Q: What does r2SCAN+rVV10 give for one Ne atom in amorphous La2Si2O7 network (most favorable site in one cell, center to nearest glass atom 2.91 Å before insertion, shortest contact after insertion 2.92 Å for Ne–O, no thermal motion) (remark: a learned potential made the glass; a structure isn't fully relaxed)?
A: The neon partial charge from Bader analysis is -0.03 e, the maximum displacement d_max of any glass atom is 0.03 Å and the glass strain energy is 0.00 eV.

Task: estimate the ωB97X-D3(BJ) result for the TS of the ligand exchange MoO2(CH3)Br(g) + Al(CH3)3(g) → MoO2(CH3)2(g) + Al(CH3)2Br(g) (singlet pathway).
Answer: r_Al–Br (forming bond) 4.03 Å and Mayer bond order between the bond-forming Al and Br atoms 0.00

Q: What does DFT-r2SCAN give for Sn on In's site next to a vacancy of O in bixbyite In2O3 [Ia-3] (on the In site with 6 O neighbours at a mean 2.19 Å, net spin 1 μB at charge +2 and 0 μB at charge +1) (remark: one charge is never the lowest (negative U); the pair isn't bound at some charges)?
A: The ΔQ (+2/+1) is 3.18 amu^½ Å and the largest atomic displacement between the +2 and +1 charge states is 0.22 Å.

Task: estimate the HSE06 on r2SCAN geometries result for an O atom (bonded to 1 In and 3 Zn; 2.72 Å from the defect) at an O vacancy holding two H (charge +2; as one H on metal and a hydroxyl; the missing O was bonded to 4 In; nearest metals In at 2.2 Å, In at 2.2 Å, In at 2.5 Å, Zn at 3.0 Å and In at 3.1 Å) in amorphous In-Ga-Zn oxide (In:Ga:Zn = 2:1:3) (remark: such values missed their lab check; a learned potential made the glass; includes a lasting rearrangement of the glass).
Answer: ¹⁷O quadrupole coupling C_Q (eQV_zz/h) -1.98 MHz

Q: What does one-shot HSE06 on r2SCAN+rVV10 orbitals and geometries give for the 5-cation-layer CeO2(111) slab (fluorite, Fm-3m) in vacuum (F substituted for O at 2 F per O, 3 O replaced per 51 Å² on each face) (remark: not checked against measurements)?
A: The specific surface energy (mean of both faces, relative to the crystal and free HF and H2O at 0 K) is -0.4 J/m^2, the energy relative to the bulk cubic (fluorite, Fm-3m) phase and free HF and H2O at 0 K is -124.3 meV per cation, the reaction energy relative to the bare film per O replaced by 2 F, consuming HF and releasing H2O (negative if favorable) is -1.266 eV and the Δ(E_vac − E_VBM) relative to the bare film (bulk VBM, mean of the two faces) is 1.03 eV.

Q: What does HSE06 on r2SCAN geometries give for an O atom (bonded to 2 In and 1 Ga at 1.88 to 2.10 Å) in amorphous In-Ga-Zn oxide (In:Ga:Zn = 1:1:2) (defect-free, quenched sample 8) (remark: such values missed their lab check; a learned potential made the glass)?
A: The ¹⁷O quadrupole coupling C_Q (eQV_zz/h) is 4.14 MHz.

Q: What does r2SCAN+rVV10 give for wurtzite ZnO with 8.33% of the anions replaced by Se (σ = 0, Zn48O44Se4 cell, uniform +P → layered hexagonal → −P switching) (remark: not checked against measurements)?
A: The ΔE_sw (switching barrier) is 173.7 meV per formula unit, the relative energy of the reversed state (initial state = 0, dopants not redistributed) is 0.0 meV per formula unit and the ½ΔP on switching, c-axis component is 81.8 μC cm⁻².

Task: estimate the RPBE result for Zr substituting for Co at the coincidence interface of Si-terminated CoSi2(111) with Ta-terminated WC-type TaN(0001) (one solute atom per 0.86 nm², matched at 7:12 surface cells, rotated by 10.9°, TaN strained by -2.2% and -2.2%) (remark: not checked against measurements; an idealized interface, with no sites tried inside the TaN).
Answer: segregation energy from its most stable form, off the lattice sites beside an empty Co site, in bulk CoSi2 (negative if bound) (most stable site) -2.13 eV

Task: estimate the harmonic transition-state theory on optB88-vdW//rev-vdW-DF2 result for the surface step SiH4* + I* → SiH3* + HI* on the Si-terminated NbSi2(10-12) surface carrying 5.2 preadsorbed I per nm² (surface cell area 1.53 nm²) (remark: the same calculation in rev-vdW-DF2 missed its lab check on clean surfaces' barriers; the layer rearranges into a higher form than its reference, and a lower one may exist; the barrier may be too high, as the path starts above the reactants' lowest state).
Answer: log10 of the forward rate constant in s⁻¹ at 200 °C, per site at unit coverages -11.2, log10 of the forward rate constant in s⁻¹ at 300 °C, per site at unit coverages -7.0 and log10 of the forward rate constant in s⁻¹ at 400 °C, per site at unit coverages -4.0

Q: What does r2SCAN on r2SCAN+rVV10 geometries give for the reaction Ge-Ge + HCl → Ge-Cl + H-Ge of one molecule with one Ge-Ge bond in amorphous GeSe network (one 2.6 Å target bond screened for a low TS, attacked Ge coordinated by 3 Se and 1 Ge, leaving Ge coordinated by 2 Se and 1 Ge at 92° and 93° to the bond) (remark: barely checked against measurements; a learned potential made the glass; probably about 0.2 eV too low, to judge by coupled cluster on molecules; the highest of 2 saddles; the attacked bond doesn't fully break)?
A: The transition state energy E_TS (referenced to the free gas and pristine glass) is 0.99 eV and the E_a (from the molecule's lowest state next to the bond) is 0.67 eV.

Q: What does ωB97M-V with measured sublimation enthalpies and rev-vdW-DF2's formation energy of the solid give for the reaction TaH3Cp2(g) + 4 SiH3Cl(g) → TaSi2(s) + 2 CpH(g) + 2 SiH2Cl2(g) + 9/2 H2(g) (remark: this method missed its lab check)?
A: The reaction enthalpy ΔH at T = 298 K is -0.81 eV.

Task: estimate the HSE06 on r2SCAN geometries result for an O atom (bonded to 1 In, 1 Ga and 1 Zn at 1.82 to 2.11 Å) in amorphous In-Ga-Zn oxide (In:Ga:Zn = 4:1:1) (defect-free, quenched sample 5) (remark: such values missed their lab check; a learned potential made the glass).
Answer: ¹⁷O quadrupole coupling C_Q (eQV_zz/h) 5.07 MHz

Q: What does HSE06 ΔSCF on r2SCAN geometries give for F on O's site next to a vacancy of O in HfSiO4 [I41/amd] (charge +3, atom: Hf with 7 O at 2.08 to 2.28 Å and 1 F at 2.20 Å, 2.2 Å from the defect) (remark: such values missed their lab check, which had only other elements; the frozen core may make Hf's shifts 10 to 20% too large)?
A: The Hf 4f core-level binding energy shift from the defect-free crystal is 0.91 eV.

Task: estimate the PBEsol on HSE06 geometries result for a substitutional beryllium dopant neighboring a substitutional nitrogen dopant in diamond (C) (charge +1, spin 1, about C3v symmetry, nucleus: C with 4 C at 1.54 to 1.55 Å, 2.43 Å from the atom with the most spin, mean of 6 alike).
Answer: isotropic ¹³C hyperfine coupling constant 4.63 MHz, anisotropic ¹³C HFC A_aniso (A∥ = A_iso + 2A_aniso) 2.06 MHz and net spin within the atom's Voronoi cell 0.031 electrons

Task: estimate the HISS result for a substitutional carbon dopant neighboring nitrogen at an interstitial site in diamond cubic Si (net magnetization 0 μB (q = +1), 1 μB (q = 0)) (remark: the carrier changes its orbital on the way; such barriers missed their lab check, and real ones can be far lower).
Answer: classical hole capture barrier at charge 0 from the configuration coordinate diagram 0.18 eV and Marcus hole-capture barrier, q = 0 0.16 eV

Task: estimate the PBEsol on HSE06 geometries result for a substitutional aluminum impurity at the silicon site neighboring a substitutional tin impurity at the silicon site in alpha-quartz SiO2 [P3221, trigonal] (charge +1, spin 1, about C1 symmetry, nucleus: O with 1 Al at 1.81 Å and 1 Sn at 2.05 Å, with the most spin) (remark: HSE06, which gave the structure, may spread the hole too far).
Answer: a_iso(¹⁷O) -9.90 MHz, uniaxial hyperfine constant b of the oxygen-17 nucleus (A∥ = a + 2b) -42.7 MHz, ¹⁷O quadrupolar coupling constant C_Q -7.64 MHz and net spin within the atom's Voronoi cell 0.609 electrons

Q: What does HISS give for an As vacancy near the interface of Al2O3 on As-terminated In0.5Ga0.5As(001) (3.8 Å into the In0.5Ga0.5As from interface 1, the upper As-terminated (001) face of In0.5Ga0.5As against Al2O3, at a site bonded to 2 Ga + 2 In) (remark: one site in one model; a metastable level in HSE06; the defect moves or rebonds away from this site; includes a wider rearrangement of the stack; not converged with the cell's size; the same calculation in HSE06 missed its lab check)?
A: The thermodynamic charge-state transition energy (-2/-3) from the valence band top of In0.5Ga0.5As is 0.26 eV.

Q: What does DFT-r2SCAN give for interstitial Ti in zinc-blende BP [F-43m] (charge +1, 3 unpaired electrons)?
A: The direction-independent on-site spring constant k of titanium is 29.2 eV/Å².

Q: What does r2SCAN ΔSCF give for a Zn atom (neighbours O at 1.91, 1.99, 2.00 and 2.07 Å; nearest metal Ga at 2.96 Å; 2.43 Å from the defect) at interstitial H (charge +1; as a hydroxyl; nearest metals Zn at 2.3 Å, Zn at 2.4 Å, Zn at 2.5 Å, Zn at 2.6 Å and In at 2.8 Å) in a-InGaZnO (In:Ga:Zn = 1:3:6) (remark: not checked against measurements; a learned potential made the glass; includes a lasting rearrangement of the glass; without the cell's charged background, about 0.2 eV higher per unit of positive charge)?
A: The XPS chemical shift ΔE_b of the Zn 2p level relative to its mean in the defect-free film is -0.33 eV.

Q: What does DFT-r2SCAN give for beryllium diffusion via vacancies in Rh [Fm-3m, cubic] (Rh-site substitutional–vacancy pair, vacancy also on the Rh site) (remark: this method missed its lab check on differences between solutes)?
A: The Q with thermal equilibrium vacancies is 3.03 eV and the Q at fixed vacancy concentration is 1.18 eV.

Q: What does optB88-vdW//rev-vdW-DF2 give for (CH3)3CNH2 on Mo(110) precovered with 1.7 ethylbenzene molecules per nm² (1.75 nm² cell, PhEt: ethylbenzene) (remark: the same calculation in rev-vdW-DF2 missed its lab check on clean surfaces; the search may have missed a lower arrangement of the layer; the clean surface's cell may differ in width)?
A: The change in E_ads with respect to the pristine surface (positive = less strongly bound) is 0.11 eV.

Task: estimate the r2SCAN+rVV10 result for a reconstructed, F-bearing fluorinated monoclinic HfO2(-111) surface with 6.1 HF adsorbed per nm² (1.31 nm² surface cell) (remark: a rebuilt layer, which a real surface needn't reach).
Answer: avg. Bader partial charge, added F on 1 Hf -0.72 e and mean F-Hf bond length for added F bonded to 1 Hf 1.934 Å

Q: What does DFT-PBEsol give for diffusion of the pair of substitutional Mg and a vacancy on Ni sites in bulk CsCl-type NiAl (remark: not checked against measurements)?
A: The energy barrier for migration is 2.68 eV.

Task: estimate the HSE06-D3(BJ)//r2SCAN+rVV10 result for a neutral N atom on Si's site in H/Si(001)-(2×1) with ε∥ = +1.5% (2.44 nm² surface cell) (remark: r2SCAN+rVV10 missed its lab check; includes a rearrangement of the surface; its electronic state is in doubt).
Answer: E_seg(9→1), top layer, negative = favourable -0.88 eV

Task: estimate the ωB97M-V/SMD//B3LYP-D4 with 12 explicit outer waters plus a DLPNO-CCSD(T) correction found without them result for the aqueous equilibrium [Sb(C2H4NO2)(OH)2(H2O)] + C2H5NO2 ⇌ [Sb(C2H4NO2)2(OH)(H2O)] + H2O (ligand, in any protonation state: glycinate) (remark: not checked against measurements, and ωB97M-V/SMD's mean absolute error on binding constants is 2.5 log units; a species may have a lower form).
Answer: decadic logarithm of K_eq at 25 °C 1.5

Q: What does DFT-r2SCAN give for a substitutional phosphorus impurity at the nitrogen site neighboring a gallium self-interstitial in hexagonal GaN (charge-state-specific ground-state geometry) (remark: not checked against measurements)?
A: The relaxation volume at charge +1, Fermi level at the top of the valence band is 33.0 Å^3, the ΔV_rel (q = +1, E_F = E_C) is 38.7 Å^3, the rate of change of the formation energy with equibiaxial tensile strain in (001), charge +1, Fermi level at the top of the valence band is -425 meV/%, the lowest slope of formation energy vs. tensile strain among defect orientations, uniaxial stress along [100], charge +1, Fermi level at the valence band maximum is -198 meV/% and the maximum strain derivative of the defect formation energy over orientations, uniaxial tension along [100], charge state +1, Fermi level at the VBM is -90 meV/%.

Task: estimate the DFT-r2SCAN result for a free-standing 0.62 nm diameter [0001] nanowire of Pt2Al3 [P-3m1] (10 atoms per repeat, as Al6Pt4) (remark: this method missed its lab check on elements' work functions; counted from a Fermi level inside its gap).
Answer: workfunction ϕ 4.39 eV

Q: What does ωB97M-V//ωB97X-D3(BJ) give for the gas-phase dissociative ionization e⁻ + CrCpF → CrF⁺ + Cp + 2 e⁻ (remark: not checked against measurements)?
A: The 0 K thermochemical limit for the reaction is 11.19 eV.

Q: What does DFT-r2SCAN give for O at an interstitial site in amorphous InGaZnO4 formed by cooling at 270 K/ps (at a site where it rests at charge 0 as a peroxide ion, with O bonded to In at 2.15 Å, In at 2.21 Å, Zn at 2.36 Å, and O bonded to Zn at 1.99 Å, Zn at 2.12 Å, Fermi level at the conduction band minimum, against ½O2) (remark: a learned potential made the glass; not checked against measurements, and a related check on crystals missed; a single hole may be bound too weakly; one site in one model; a lower form of another sort isn't counted)?
A: The E_f (q = -1) is -0.02 eV.

Q: What does RPBE//rev-vdW-DF2 give for the cyclo[CH2CH2CH2CH2CH2CH2]* → cyclo[CH2CH2CH2CH2CH2CH]* + H* step on C54-TiSi2(131) (Si/Ti termination, axes a < b < c) (remark: not checked against measurements)?
A: The reaction energy relative to isolated adsorbed species, without coadsorbate interactions is 0.47 eV.

Task: estimate the DFT-r2SCAN result for H-decorated Pt_Si near the (001) Si–Si4O5N2 interface (located in Si, interface 1 at a distance of 3.4 Å) (remark: one site in one model; not checked against measurements).
Answer: hydrogen binding energy (positive when bound, relative to the free atom) for a charge-conserving reaction at q = +1 2.43 eV, hydrogen binding energy (positive when bound, relative to the free atom) for a charge-conserving reaction at q = 0 2.29 eV, hydrogen binding energy (positive when bound, relative to the free atom) for a charge-conserving reaction at q = -1 2.50 eV, hydrogen binding energy (positive when bound, relative to the free atom) for a charge-conserving reaction at q = -2 2.45 eV, hydrogen binding energy referenced to the free atom for a Fermi level at the silicon valence band edge (positive when bound) 2.37 eV and H detachment energy to a free atom (electron chemical potential at Si midgap, positive if bound) 2.29 eV

Task: estimate the DFT-r2SCAN result for the recoil ejection of H from the surface of Si0.5Ge0.5(100)-(2×1), with one H on each dimer atom, then modified (added HF: 3.3 per nm²) (kick along the outward normal to the H atom, which has 1 H-Ge bond to the surface and lies 1.79 Å below the highest atom, 1.22 nm² cell at 0 K) (remark: Bader's method divides the host's own bonds unreliably).
Answer: mean Bader charge on the bonded Ge neighbors before the kick 0.14 e